Computed values

| compound | space group | system | method | remark | result |
|---|---|---|---|---|---|
| c-boron phosphide | - | La atom occupying a B lattice site, neutral, La relaxed off the site | r2SCAN + T-matrix and Boltzmann transport | this method missed its lab check; rough, as an atom is too loosely held to be harmonic | critical defect concentration for a 10% drop in κL at 300 K 1.3e+18 cm^-3; critical defect concentration for a 50% drop in κL at 300 K 1.8e+19 cm^-3 |
| zinc-blende aluminum phosphide | F4̄3m | Sb atom occupying a P lattice site, neutral | r2SCAN + T-matrix and Boltzmann transport | this method missed its lab check | critical defect concentration for a 10% drop in κL at 300 K 3.1e+18 cm^-3; critical defect concentration for a 50% drop in κL at 300 K 6.5e+19 cm^-3 |
| 3C-silicon carbide | F4̄3m | Hf atom occupying a C lattice site, neutral, Hf relaxed off the site, like an interstitial beside a vacancy | PBEsol (partly with r2SCAN force constants) + T-matrix and Boltzmann transport | the same calculation in r2SCAN missed its lab check; may not be converged in the phonon mesh; from a small supercell, whose images affect the defect strongly | critical defect concentration for a 10% drop in κL at 300 K 1.4e+18 cm^-3; critical defect concentration for a 50% drop in κL at 300 K 2.1e+19 cm^-3 |
| wurtzite aluminum nitride | - | Sr atom occupying an Al lattice site, charge -1, no free-carrier scattering, averaged over directions | HSE06 (partly with r2SCAN force constants) + T-matrix and Boltzmann transport | the same calculation in r2SCAN missed its lab check on dopants that give free carriers; the defect's scattering is probably a little low | critical defect concentration for a 10% drop in κL at 300 K 1.8e+18 cm^-3; critical defect concentration for a 50% drop in κL at 300 K 3.9e+19 cm^-3 |
| monoclinic gallium oxide | - | Ge atom occupying a Ga lattice site, tetrahedral Ga site, charge +1, no free-carrier scattering, averaged over directions | HSE06 (partly with r2SCAN force constants) + T-matrix and Boltzmann transport | the same calculation in r2SCAN missed its lab check on dopants that give free carriers; the defect's scattering is probably a little low | critical defect concentration for a 10% drop in κL at 300 K 4.2e+20 cm^-3 |
| zinc-blende gallium phosphide | F4̄3m | Ta atom occupying a Ga lattice site, neutral, 2 unpaired electrons | PBEsol (partly with r2SCAN force constants) + T-matrix and Boltzmann transport | the same calculation in r2SCAN missed its lab check; leaves out scattering by the defect's spin or reorientation; from a small supercell, whose images affect the defect strongly | critical defect concentration for a 10% drop in κL at 300 K 1.4e+18 cm^-3; critical defect concentration for a 50% drop in κL at 300 K 3.3e+19 cm^-3 |
| zinc-blende gallium arsenide | - | Cl atom occupying an As lattice site, charge +2, no free-carrier scattering | PBEsol (partly with r2SCAN force constants) + T-matrix and Boltzmann transport | the same calculation in r2SCAN missed its lab check on dopants that give free carriers; the defect's scattering is probably a little low | critical defect concentration for a 10% drop in κL at 300 K 5.5e+18 cm^-3; critical defect concentration for a 50% drop in κL at 300 K 1e+20 cm^-3 |
| cubic BAs | F-43m | Se on As's site, charge +1, no free-carrier scattering | HSE06 (partly with r2SCAN force constants) + T-matrix and Boltzmann transport | the same calculation in r2SCAN missed its lab check on dopants that give free carriers | critical defect concentration for a 10% drop in κL at 300 K 9.4e+18 cm^-3; critical defect concentration for a 50% drop in κL at 300 K 1.1e+20 cm^-3 |
| diamond cubic Si | Fd-3m | Ag on Si's site, charge +1, no free-carrier scattering | PBEsol (partly with r2SCAN force constants) + T-matrix and Boltzmann transport | the same calculation in r2SCAN missed its lab check on dopants that give free carriers; may not be converged in the phonon mesh; rough, as its electronic state depends on the k-points; the force constants are rough; sensitive to a small gap between the defect's levels | critical defect concentration for a 10% drop in κL at 300 K 9.2e+17 cm^-3; critical defect concentration for a 50% drop in κL at 300 K 2.2e+19 cm^-3 |
| zinc-blende indium phosphide | - | O atom occupying a P lattice site, neutral, 1 unpaired electron | r2SCAN + T-matrix and Boltzmann transport | this method missed its lab check; leaves out scattering by the defect's spin or reorientation | critical defect concentration for a 10% drop in κL at 300 K 1.6e+19 cm^-3; critical defect concentration for a 50% drop in κL at 300 K 2.4e+20 cm^-3 |
| B4 zinc oxide | - | Zn vacancy, charge -2, no free-carrier scattering, averaged over directions | r2SCAN + T-matrix and Boltzmann transport | this method missed its lab check on dopants that give free carriers; the defect's scattering is probably a little low; a lower structure may have been missed; this charge state may not be the stable one; rough, as an atom is too loosely held to be harmonic | critical defect concentration for a 10% drop in κL at 300 K 6.1e+18 cm^-3; critical defect concentration for a 50% drop in κL at 300 K 8.5e+19 cm^-3 |
| wurtzite beryllium oxide | P6₃mc | P atom occupying an O lattice site, neutral, 1 unpaired electron, averaged over directions | r2SCAN + T-matrix and Boltzmann transport | this method missed its lab check; leaves out scattering by the defect's spin or reorientation; the change in the bonds probably reaches beyond the atoms calculated | critical defect concentration for a 10% drop in κL at 300 K 4.5e+18 cm^-3; critical defect concentration for a 50% drop in κL at 300 K 5.1e+19 cm^-3 |